Relaxed structures from a DFT study of interstitial Au at the 30° Shockley partial in Si (Fd-3m)

They can include metastable forms and reference structures, such as a clean host or a free molecule. Learned potentials proposed many of the starting structures, and made any amorphous part.

The defect in the perfect supercell (AuSi576, net moment 1 μB), relaxed in r2SCAN:
577
Lattice="20.0042 -18.8602 0 20.0042 18.8602 0 0 0 15.3993" pbc="T T T"
Si 19.998 -16.504 0.002
Si 22.219 -15.721 0.003
Si 15.555 -13.358 0.001
Si 22.198 -13.363 0.01
Si 17.776 -12.573 0.001
Si 24.409 -12.57 0.028
Si 11.113 -10.215 0.001
Si 17.78 -10.216 0
Si 24.441 -10.213 0
Si 13.336 -9.431 0
Si 20.002 -9.43 -0.001
Si 13.336 -7.074 0.001
Si 20.003 -7.073 0
Si 26.666 -7.065 0
Si 8.891 -6.287 0.001
Si 15.559 -6.289 0.001
Si 22.226 -6.286 0
Si 28.878 -6.249 0.028
Si 8.891 -3.931 0.001
Si 15.56 -3.932 0.002
Si 22.227 -3.928 0
Si 28.888 -3.9 0.01
Si 35.567 -3.921 0.001
Si 4.442 -3.149 0.001
Si 11.114 -3.147 0.001
Si 17.782 -3.145 0.002
Si 24.448 -3.14 -0.001
Si 31.118 -3.134 0.002
Si 4.439 -0.794 0.001
Si 11.116 -0.79 0.002
Si 17.783 -0.787 0.003
Si 24.449 -0.783 0.001
Si 31.117 -0.778 0.002
Si 37.784 -0.784 0.001
Si -0.003 -0.001 0.001
Si 6.661 -0.012 0.001
Si 13.34 -0.009 0.008
Si 20.005 0 0.002
Si 26.67 0.006 0.001
Si 33.34 0.005 0.001
Si 6.659 2.342 0.001
Si 13.344 2.347 0.01
Si 20.006 2.357 0.003
Si 26.671 2.362 0.001
Si 33.339 2.361 0.001
Si 15.564 3.139 0.006
Si 22.228 3.144 0.002
Si 28.894 3.146 0.001
Si 35.561 3.145 0.001
Si 8.867 5.424 0.039
Si 15.571 5.496 0.01
Si 22.229 5.502 0.002
Si 28.894 5.503 0.001
Si 17.79 6.286 0.008
Si 24.451 6.289 0.001
Si 31.116 6.288 0.001
Si 17.785 8.643 0.002
Si 24.451 8.646 0.001
Si 11.178 8.691 0.039
Si 20.007 9.43 0.001
Si 26.673 9.431 0.001
Si 13.346 11.801 0.001
Si 20.004 11.787 0.001
Si 26.672 11.788 0.001
Si 15.567 12.583 0.001
Si 22.226 12.572 0.001
Si 22.224 14.928 0.001
Si 17.784 15.72 0.001
Si 11.232 6.202 0.127
Si 18.888 -15.718 1.927
Si 18.879 -13.361 1.93
Si 25.554 -13.364 1.93
Si 14.444 -12.573 1.925
Si 21.097 -12.574 1.933
Si 14.446 -10.216 1.925
Si 21.109 -10.216 1.926
Si 27.792 -10.223 1.906
Si 10.002 -9.43 1.925
Si 16.669 -9.431 1.925
Si 23.332 -9.429 1.926
Si 10.002 -7.073 1.926
Si 16.67 -7.074 1.926
Si 23.336 -7.071 1.925
Si 30.008 -7.065 1.93
Si 12.225 -6.289 1.926
Si 18.892 -6.287 1.925
Si 25.558 -6.281 1.926
Si 32.231 -6.284 1.926
Si 5.556 -3.931 1.926
Si 12.226 -3.932 1.927
Si 18.893 -3.93 1.926
Si 25.558 -3.923 1.926
Si 32.229 -3.925 1.926
Si 7.779 -3.147 1.927
Si 14.45 -3.149 1.928
Si 21.115 -3.143 1.926
Si 27.777 -3.126 1.933
Si 34.452 -3.14 1.926
Si 1.109 -0.787 1.926
Si 7.779 -0.79 1.927
Si 14.452 -0.793 1.932
Si 21.116 -0.786 1.927
Si 27.78 -0.772 1.93
Si 34.45 -0.783 1.926
Si 3.332 -0.002 1.926
Si 10.006 -0.013 1.931
Si 16.673 -0.003 1.929
Si 23.338 0.002 1.926
Si 30.005 0.006 1.927
Si 36.672 0.001 1.926
Si 10.007 2.341 1.933
Si 3.331 2.355 1.926
Si 16.675 2.354 1.931
Si 23.338 2.359 1.927
Si 30.005 2.362 1.926
Si 36.67 2.358 1.926
Si 5.555 3.139 1.926
Si 12.238 3.106 1.95
Si 18.896 3.142 1.929
Si 25.56 3.147 1.926
Si 32.227 3.146 1.926
Si 18.9 5.5 1.932
Si 25.561 5.504 1.926
Si 32.227 5.503 1.926
Si 7.773 6.278 1.931
Si 14.487 6.286 1.949
Si 21.121 6.287 1.929
Si 27.783 6.289 1.925
Si 14.464 8.645 1.933
Si 21.118 8.645 1.927
Si 27.784 8.645 1.925
Si 10.007 9.438 1.931
Si 16.683 9.431 1.931
Si 23.34 9.431 1.926
Si 16.673 11.789 1.927
Si 23.338 11.788 1.926
Si 18.895 12.575 1.927
Si 25.561 12.572 1.926
Si 18.893 14.932 1.926
Si 21.115 15.716 1.926
Si 12.293 5.452 2.056
Si 24.451 -10.218 3.844
Si 13.335 -9.431 3.85
Si 20 -9.43 3.85
Si 26.677 -9.434 3.834
Si 26.674 -7.074 3.845
Si 22.225 -6.286 3.85
Si 31.115 6.288 3.85
Si 20.001 -16.503 3.85
Si 22.224 -15.718 3.85
Si 15.551 -13.359 3.852
Si 22.22 -13.361 3.851
Si 17.771 -12.574 3.853
Si 24.443 -12.575 3.852
Si 11.112 -10.215 3.85
Si 17.778 -10.217 3.85
Si 13.336 -7.074 3.85
Si 20.003 -7.073 3.85
Si 8.891 -6.288 3.851
Si 15.559 -6.29 3.851
Si 28.893 -6.28 3.852
Si 8.891 -3.932 3.852
Si 15.56 -3.933 3.853
Si 22.226 -3.928 3.85
Si 28.893 -3.922 3.851
Si 35.563 -3.928 3.851
Si 11.115 -3.151 3.853
Si 4.446 -3.144 3.851
Si 17.782 -3.145 3.852
Si 24.447 -3.14 3.85
Si 31.117 -3.14 3.85
Si 4.445 -0.787 3.851
Si 11.117 -0.796 3.856
Si 17.783 -0.788 3.853
Si 24.448 -0.782 3.851
Si 31.116 -0.783 3.85
Si 37.784 -0.786 3.851
Si -0.002 -0.001 3.851
Si 6.668 -0.003 3.851
Si 13.343 -0.018 3.863
Si 20.005 0 3.852
Si 26.669 0.01 3.853
Si 33.338 0.002 3.851
Si 13.348 2.336 3.872
Si 6.667 2.355 3.851
Si 20.006 2.357 3.853
Si 26.67 2.365 3.852
Si 33.337 2.359 3.851
Si 8.891 3.138 3.85
Si 15.566 3.138 3.858
Si 22.228 3.145 3.852
Si 28.893 3.147 3.851
Si 35.559 3.144 3.851
Si 8.89 5.495 3.853
Si 15.583 5.497 3.871
Si 22.231 5.502 3.853
Si 28.893 5.504 3.85
Si 11.109 6.289 3.899
Si 17.8 6.286 3.862
Si 24.451 6.29 3.851
Si 11.118 8.647 3.853
Si 17.792 8.644 3.856
Si 24.451 8.646 3.85
Si 13.341 9.431 3.85
Si 20.012 9.431 3.853
Si 26.673 9.431 3.85
Si 13.338 11.789 3.851
Si 20.006 11.788 3.852
Si 26.673 11.787 3.851
Si 15.56 12.575 3.851
Si 22.228 12.574 3.851
Si 22.227 14.931 3.851
Si 17.781 15.717 3.851
Si 18.889 -15.717 5.774
Si 18.886 -13.36 5.774
Si 25.557 -13.361 5.776
Si 14.44 -12.573 5.775
Si 21.108 -12.574 5.774
Si 14.444 -10.217 5.775
Si 21.114 -10.217 5.772
Si 27.786 -10.218 5.763
Si 10.002 -9.43 5.775
Si 16.666 -9.431 5.774
Si 23.338 -9.431 5.77
Si 10.002 -7.073 5.776
Si 16.669 -7.075 5.775
Si 23.338 -7.073 5.773
Si 30.006 -7.069 5.776
Si 12.226 -6.291 5.776
Si 18.891 -6.287 5.775
Si 25.561 -6.287 5.77
Si 32.229 -6.284 5.775
Si 5.557 -3.929 5.776
Si 12.227 -3.936 5.777
Si 18.893 -3.93 5.776
Si 25.56 -3.928 5.772
Si 32.228 -3.927 5.775
Si 14.451 -3.152 5.78
Si 7.78 -3.145 5.776
Si 21.114 -3.143 5.775
Si 27.781 -3.136 5.774
Si 34.451 -3.142 5.775
Si 1.11 -0.786 5.775
Si 7.78 -0.788 5.776
Si 14.454 -0.798 5.785
Si 21.116 -0.786 5.776
Si 27.781 -0.779 5.775
Si 34.45 -0.784 5.775
Si 3.333 -0.001 5.775
Si 10.004 -0.005 5.777
Si 16.674 -0.004 5.78
Si 23.337 0.004 5.775
Si 30.004 0.003 5.775
Si 36.672 0 5.775
Si 3.332 2.356 5.775
Si 10.004 2.352 5.776
Si 16.676 2.354 5.782
Si 23.339 2.361 5.776
Si 30.004 2.36 5.775
Si 36.671 2.358 5.775
Si 5.555 3.142 5.775
Si 12.227 3.138 5.785
Si 18.898 3.142 5.78
Si 32.226 3.145 5.775
Si 25.559 3.15 5.776
Si 12.23 5.497 5.807
Si 18.906 5.499 5.785
Si 25.562 5.506 5.776
Si 32.224 5.502 5.775
Si 7.778 6.285 5.772
Si 14.453 6.286 5.785
Si 21.125 6.288 5.78
Si 27.784 6.289 5.776
Si 14.453 8.644 5.776
Si 21.123 8.645 5.777
Si 27.784 8.646 5.775
Si 10.003 9.432 5.772
Si 16.675 9.431 5.777
Si 23.343 9.432 5.776
Si 16.672 11.788 5.776
Si 23.34 11.789 5.776
Si 18.894 12.574 5.776
Si 25.562 12.574 5.776
Si 18.893 14.931 5.775
Si 21.115 15.717 5.775
Si 20 -16.504 7.699
Si 22.222 -15.718 7.699
Si 15.551 -13.359 7.698
Si 22.218 -13.361 7.697
Si 17.772 -12.574 7.696
Si 24.44 -12.574 7.697
Si 11.112 -10.216 7.7
Si 17.777 -10.217 7.697
Si 24.447 -10.217 7.696
Si 13.335 -9.432 7.7
Si 19.999 -9.43 7.695
Si 26.671 -9.429 7.686
Si 13.337 -7.076 7.701
Si 20.003 -7.073 7.699
Si 26.672 -7.071 7.696
Si 8.891 -6.287 7.701
Si 15.56 -6.292 7.702
Si 22.225 -6.286 7.697
Si 28.892 -6.277 7.697
Si 8.891 -3.931 7.701
Si 15.562 -3.936 7.703
Si 22.226 -3.928 7.699
Si 28.892 -3.92 7.697
Si 35.563 -3.928 7.7
Si 4.445 -3.144 7.7
Si 11.115 -3.149 7.7
Si 17.783 -3.146 7.702
Si 24.447 -3.139 7.695
Si 31.116 -3.139 7.699
Si 4.444 -0.787 7.7
Si 11.116 -0.793 7.7
Si 17.785 -0.789 7.703
Si 24.448 -0.782 7.698
Si 31.116 -0.782 7.699
Si 37.784 -0.786 7.7
Si -0.002 -0.001 7.7
Si 6.667 -0.002 7.7
Si 13.339 -0.005 7.705
Si 20.006 -0.001 7.702
Si 26.669 0.01 7.697
Si 33.338 0.002 7.699
Si 6.667 2.355 7.7
Si 13.338 2.353 7.708
Si 20.008 2.356 7.703
Si 26.67 2.365 7.699
Si 33.337 2.359 7.699
Si 8.891 3.139 7.699
Si 15.561 3.142 7.705
Si 22.229 3.145 7.702
Si 28.893 3.147 7.7
Si 35.559 3.144 7.699
Si 8.891 5.496 7.693
Si 15.564 5.5 7.708
Si 22.234 5.502 7.703
Si 28.893 5.503 7.701
Si 11.113 6.287 7.72
Si 17.787 6.286 7.705
Si 24.454 6.29 7.702
Si 31.115 6.288 7.7
Si 11.118 8.645 7.693
Si 17.789 8.644 7.699
Si 24.453 8.646 7.701
Si 13.34 9.431 7.699
Si 20.01 9.431 7.7
Si 26.674 9.431 7.701
Si 13.337 11.789 7.699
Si 20.006 11.788 7.7
Si 26.673 11.788 7.701
Si 15.56 12.575 7.7
Si 22.228 12.574 7.7
Si 22.227 14.931 7.7
Si 17.781 15.717 7.7
Si 18.887 -15.718 9.623
Si 18.879 -13.361 9.62
Si 25.549 -13.363 9.62
Si 14.444 -12.573 9.625
Si 21.097 -12.574 9.615
Si 14.447 -10.216 9.625
Si 21.106 -10.216 9.619
Si 27.788 -10.22 9.605
Si 10.002 -9.43 9.626
Si 16.669 -9.432 9.624
Si 23.327 -9.429 9.616
Si 30.007 -9.416 9.603
Si 10.002 -7.073 9.626
Si 16.671 -7.075 9.626
Si 23.335 -7.071 9.622
Si 30.005 -7.06 9.62
Si 12.225 -6.29 9.625
Si 18.893 -6.288 9.625
Si 25.556 -6.277 9.616
Si 32.23 -6.281 9.623
Si 5.556 -3.931 9.625
Si 12.227 -3.933 9.625
Si 18.894 -3.931 9.626
Si 25.558 -3.92 9.619
Si 32.229 -3.923 9.623
Si 7.779 -3.145 9.625
Si 14.45 -3.149 9.626
Si 21.116 -3.144 9.625
Si 27.777 -3.125 9.616
Si 34.451 -3.14 9.624
Si 1.109 -0.787 9.624
Si 7.779 -0.788 9.626
Si 14.452 -0.793 9.626
Si 21.117 -0.786 9.626
Si 27.78 -0.772 9.62
Si 34.45 -0.783 9.624
Si 3.331 -0.002 9.624
Si 10.004 -0.009 9.623
Si 16.673 -0.003 9.627
Si 23.338 0.001 9.625
Si 30.005 0.006 9.623
Si 36.672 0.001 9.624
Si 10.005 2.346 9.618
Si 3.329 2.355 9.623
Si 16.674 2.354 9.627
Si 23.339 2.359 9.626
Si 30.005 2.362 9.624
Si 36.67 2.358 9.624
Si 5.552 3.14 9.623
Si 12.226 3.139 9.632
Si 18.896 3.142 9.627
Si 25.561 3.147 9.626
Si 32.227 3.146 9.624
Si 12.23 5.498 9.638
Si 18.901 5.5 9.626
Si 25.562 5.503 9.627
Si 32.227 5.503 9.625
Si 7.766 6.281 9.603
Si 14.452 6.287 9.632
Si 21.121 6.287 9.626
Si 27.784 6.288 9.626
Si 14.459 8.645 9.618
Si 21.12 8.644 9.625
Si 27.784 8.645 9.626
Si 16.679 9.431 9.623
Si 23.341 9.431 9.625
Si 16.672 11.789 9.625
Si 23.339 11.788 9.625
Si 18.894 12.574 9.625
Si 25.561 12.573 9.625
Si 18.893 14.932 9.624
Si 21.115 15.716 9.625
Si 19.998 -16.505 11.548
Si 22.218 -15.721 11.547
Si 15.555 -13.358 11.549
Si 22.198 -13.363 11.539
Si 17.776 -12.574 11.549
Si 24.41 -12.573 11.528
Si 17.779 -10.217 11.549
Si 24.434 -10.215 11.539
Si 13.336 -9.431 11.55
Si 20.001 -9.43 11.548
Si 26.649 -9.414 11.5
Si 20.003 -7.073 11.549
Si 26.666 -7.059 11.539
Si 22.225 -6.286 11.548
Si 28.881 -6.25 11.528
Si 22.227 -3.928 11.55
Si 28.888 -3.901 11.539
Si 35.565 -3.923 11.549
Si 4.443 -3.148 11.55
Si 11.115 -3.149 11.55
Si 24.448 -3.14 11.548
Si 31.118 -3.133 11.547
Si 4.44 -0.792 11.549
Si 11.116 -0.793 11.548
Si 24.449 -0.783 11.55
Si 31.117 -0.778 11.548
Si 37.784 -0.784 11.549
Si 26.67 0.006 11.549
Si 33.34 0.005 11.549
Si 6.658 2.349 11.548
Si 13.344 2.345 11.548
Si 33.339 2.361 11.549
Si 8.885 3.118 11.538
Si 35.561 3.145 11.549
Si 8.847 5.468 11.525
Si 15.573 5.497 11.549
Si 17.788 8.643 11.548
Si 11.13 8.696 11.524
Si 13.358 9.444 11.538
Si 20.009 9.43 11.549
Si 13.34 11.799 11.548
Si 20.004 11.787 11.55
Si 22.225 14.929 11.55
Si 17.782 15.719 11.549
Si 20.001 18.859 11.549
Si 11.113 -10.215 11.55
Si 13.337 -7.074 11.55
Si 8.891 -6.288 11.55
Si 15.559 -6.289 11.551
Si 8.891 -3.931 11.55
Si 15.56 -3.932 11.552
Si 17.782 -3.145 11.551
Si 17.783 -0.787 11.552
Si 6.662 -0.007 11.551
Si 13.34 -0.01 11.55
Si 20.005 0 11.551
Si 20.006 2.357 11.552
Si 26.671 2.362 11.55
Si 15.563 3.14 11.552
Si 22.228 3.144 11.551
Si 28.894 3.146 11.55
Si 22.229 5.502 11.552
Si 28.895 5.503 11.551
Si 11.103 6.294 11.578
Si 17.792 6.286 11.55
Si 24.451 6.289 11.551
Si 31.117 6.288 11.55
Si 24.451 8.645 11.551
Si 26.673 9.431 11.55
Si 26.672 11.787 11.55
Si 15.563 12.581 11.55
Si 22.227 12.573 11.55
Si 27.717 -10.169 13.437
Si 30.031 -9.244 13.432
Si 7.612 6.201 13.433
Si 18.891 -15.715 13.475
Si 18.886 -13.358 13.474
Si 25.414 -13.406 13.482
Si 14.445 -12.573 13.475
Si 21.106 -12.573 13.474
Si 14.446 -10.216 13.475
Si 21.112 -10.216 13.473
Si 10.002 -9.43 13.475
Si 16.669 -9.431 13.475
Si 23.335 -9.429 13.471
Si 10.002 -7.073 13.475
Si 16.67 -7.074 13.475
Si 23.337 -7.071 13.473
Si 30.001 -6.919 13.482
Si 12.225 -6.289 13.475
Si 18.892 -6.287 13.475
Si 25.559 -6.283 13.471
Si 32.254 -6.251 13.475
Si 5.556 -3.931 13.475
Si 12.226 -3.932 13.476
Si 18.893 -3.93 13.476
Si 25.559 -3.925 13.473
Si 32.24 -3.902 13.474
Si 7.779 -3.146 13.475
Si 14.449 -3.147 13.477
Si 21.116 -3.143 13.475
Si 27.78 -3.133 13.474
Si 34.461 -3.127 13.475
Si 1.101 -0.795 13.475
Si 7.778 -0.789 13.475
Si 14.45 -0.79 13.478
Si 21.116 -0.786 13.476
Si 27.781 -0.778 13.475
Si 34.456 -0.773 13.475
Si 3.322 -0.016 13.475
Si 10.004 -0.011 13.472
Si 16.672 -0.002 13.477
Si 23.338 0.002 13.475
Si 30.005 0.004 13.475
Si 36.677 0.007 13.475
Si 3.312 2.337 13.474
Si 10.01 2.345 13.463
Si 16.673 2.355 13.478
Si 23.338 2.359 13.476
Si 30.005 2.361 13.475
Si 36.674 2.362 13.475
Si 5.531 3.107 13.475
Si 12.24 3.117 13.477
Si 18.895 3.142 13.477
Si 25.56 3.147 13.475
Si 32.228 3.146 13.475
Si 12.272 5.466 13.505
Si 18.896 5.5 13.479
Si 25.561 5.504 13.476
Si 32.227 5.502 13.475
Si 14.476 6.28 13.477
Si 21.118 6.287 13.477
Si 27.783 6.288 13.475
Si 14.461 8.64 13.463
Si 21.118 8.644 13.475
Si 27.784 8.645 13.475
Si 16.679 9.43 13.472
Si 23.339 9.431 13.475
Si 16.671 11.788 13.475
Si 23.338 11.788 13.475
Si 18.892 12.572 13.475
Si 25.561 12.572 13.475
Si 18.89 14.928 13.475
Si 21.111 15.711 13.475
Au 9.801 7.214 13.822
Si 26.661 -9.422 15.397
Si 8.893 3.088 15.396
Si 13.388 9.445 15.396
